DFT results

Task: estimate the r²SCAN result for tetragonal Ca2CuZn7 in No. 115.
Answer: ratio of absorption cross-section to particle volume for a small sphere suspended in water at wavelengths of 400 to 700 nm 28 μm²/μm³ and ratio of absorption cross-section to particle volume for a small sphere suspended in water at wavelengths of 700 to 1350 nm 2.5 μm²/μm³

Q: What does r²SCAN give for tetragonal CoNiZr6 in No. 139?
A: The ratio of absorption cross-section to particle volume for a small sphere suspended in water at wavelengths of 400 to 700 nm is 15 μm²/μm³ and the ratio of absorption cross-section to particle volume for a small sphere suspended in water at wavelengths of 700 to 1350 nm is 4.0 μm²/μm³.

Task: estimate the r²SCAN result for tetragonal AgGa2Mg3 in No. 123.
Answer: ratio of absorption cross-section to particle volume for a small sphere suspended in water at wavelengths of 400 to 700 nm 12 μm²/μm³ and ratio of absorption cross-section to particle volume for a small sphere suspended in water at wavelengths of 700 to 1350 nm 0.86 μm²/μm³

Q: What does r²SCAN give for tetragonal Al4Ir5Zn in No. 123?
A: The ratio of absorption cross-section to particle volume for a small sphere suspended in water at wavelengths of 400 to 700 nm is 16 μm²/μm³ and the ratio of absorption cross-section to particle volume for a small sphere suspended in water at wavelengths of 700 to 1350 nm is 7.4 μm²/μm³.

Q: What does r²SCAN give for tetragonal AgAu9Mg2 in No. 123?
A: The ratio of absorption cross-section to particle volume for a small sphere suspended in water at wavelengths of 400 to 700 nm is 28 μm²/μm³ and the ratio of absorption cross-section to particle volume for a small sphere suspended in water at wavelengths of 700 to 1350 nm is 1.2 μm²/μm³.

Task: estimate the r²SCAN result for orthorhombic Ca2LiSi3 in No. 58.
Answer: ratio of absorption cross-section to particle volume for a small sphere suspended in water at wavelengths of 400 to 700 nm 11 μm²/μm³ and ratio of absorption cross-section to particle volume for a small sphere suspended in water at wavelengths of 700 to 1350 nm 6.6 μm²/μm³

Q: What does r²SCAN give for hexagonal AsPdSr in No. 187?
A: The ratio of absorption cross-section to particle volume for a small sphere suspended in water at wavelengths of 400 to 700 nm is 27 μm²/μm³ and the ratio of absorption cross-section to particle volume for a small sphere suspended in water at wavelengths of 700 to 1350 nm is 8.6 μm²/μm³.

Q: What does r²SCAN give for ScIr2Zn in P4/mmm?
A: The ratio of absorption cross-section to particle volume for a small sphere suspended in water at wavelengths of 400 to 700 nm is 14 μm²/μm³ and the ratio of absorption cross-section to particle volume for a small sphere suspended in water at wavelengths of 700 to 1350 nm is 3.8 μm²/μm³.

Q: What does r²SCAN give for tetragonal CeCm4O10 in No. 139?
A: The ratio of absorption cross-section to particle volume for a small sphere suspended in water at wavelengths of 400 to 700 nm is 10 μm²/μm³ and the ratio of absorption cross-section to particle volume for a small sphere suspended in water at wavelengths of 700 to 1350 nm is 12 μm²/μm³.

Task: estimate the r²SCAN result for YCu6Ge2 in P4/mmm.
Answer: ratio of absorption cross-section to particle volume for a small sphere suspended in water at wavelengths of 400 to 700 nm 21 μm²/μm³ and ratio of absorption cross-section to particle volume for a small sphere suspended in water at wavelengths of 700 to 1350 nm 5.5 μm²/μm³

Q: What does r²SCAN give for La2NSe in R3m?
A: The ratio of absorption cross-section to particle volume for a small sphere suspended in water at wavelengths of 400 to 700 nm is 8.9 μm²/μm³ and the ratio of absorption cross-section to particle volume for a small sphere suspended in water at wavelengths of 700 to 1350 nm is 4.7 μm²/μm³.

Q: What does r²SCAN give for orthorhombic Ga3Rh2Y in No. 63?
A: The ratio of absorption cross-section to particle volume for a small sphere suspended in water at wavelengths of 400 to 700 nm is 20 μm²/μm³ and the ratio of absorption cross-section to particle volume for a small sphere suspended in water at wavelengths of 700 to 1350 nm is 5.3 μm²/μm³.